Simulation summary

(100)-oriented monoclinic NiAu5 surface [C2/m, monoclinic], 4.4 Å slab by GGA-PBEsol (remark: doubtful: the cell's symmetry or starting geometry may have kept it from a lower structure) => work function 5.24 eV
(110)-oriented tetragonal SrMg2Y surface [P4/mmm, tetragonal], 8.4 Å slab by optB88-vdW => work function 2.13 eV
(10-10)-oriented trigonal Y3PTe2 surface [P-3m1, trigonal], 10.7 Å slab by r2SCAN+SOC => work function 3.45 eV
Nb3MoCN2 [Immm], (100) surface, 10.9 Å film by GGA-PBEsol => work function 3.48 eV
CoNi2, (001) film, about 12 Å thick ({111} on the underlying cubic axes), with Pt for the outermost Ni by TASK => work function 5.09 eV
(110)-oriented tetragonal ordered Mg0.5Zn0.5Hf2 surface [P4/mmm, tetragonal], 8.9 Å slab by r²SCAN => work function 3.91 eV
PtPdTe3Se, two-dimensional structure by HSE (remark: doubtful) => work function 5.21 eV
Ti2MnTe6, point defect Cl_Te (next to 2 Mn and 1 Ti) in a sheet, site fraction 1/18 by GGA-PBEsol => work function 4.67 eV
(100)-oriented tetragonal Pt4Ni3Ga surface [I4/mmm, tetragonal], 3.8 Å slab by GGA-PBEsol => work function 5.34 eV
(10-10)-oriented hexagonal Ca3PdIn3Sn2 surface [P-62m, hexagonal], 13.1 Å slab by HSE03 => work function 3.47 eV
(110)-oriented tetragonal FePd4 surface [I4/m, tetragonal], 4.3 Å slab by r2SCAN+SOC => work function 4.73 eV
(001)-oriented tetragonal Zr2N surface [I41/amd, tetragonal], 11.9 Å slab by r2SCAN+SOC => work function 3.23 eV
PtAu4 [I4/m], (101) surface, 6.9 Å film by AM05 => work function 5.01 eV
HfTaS3Se [Pm], sheet, 3 layers by TM (remark: doubtful) => work function 5.15 eV
(110)-oriented cubic YPtPdIn surface [F-43m, cubic], 9.5 Å slab by GGA-PBEsol => work function 3.66 eV
(110)-oriented monoclinic AgInSn3 surface [C2/m, monoclinic], 12.7 Å slab by LDA => work function 4.39 eV
(110)-oriented cubic BaPdGe surface [P213, cubic], 14.3 Å slab by HISS => work function 2.34 eV
(11-20)-oriented rhombohedral Hf2CSn surface [R3m, rhombohedral], 8.2 Å slab by HSEsol => work function 3.76 eV
(010)-oriented orthorhombic Y2IrNi surface [Amm2, orthorhombic], 7.7 Å slab by r²SCAN => work function 3.23 eV
Rh2Ni3, (001)-oriented slab, around 13 Å thick, {110} surface in the parent cubic setting by GGA-PBEsol => work function 4.92 eV
(110)-oriented tetragonal Rh4PdAl5 surface [P4/mmm, tetragonal], 4.2 Å slab by HSE (remark: doubtful) => work function 4.77 eV
(101)-oriented tetragonal Ti5GeSb2 surface [I4/mcm, tetragonal], 6.9 Å slab by GGA-PBEsol => work function 3.84 eV
(10-10)-oriented hexagonal Mg3La3Pt2Pd surface [P-62m, hexagonal], 19.8 Å slab by r2SCAN+SOC => work function 2.63 eV
(311)-oriented Cu3Au-type Pt3In surface, 6.0 Å slab by SG4 => work function 4.82 eV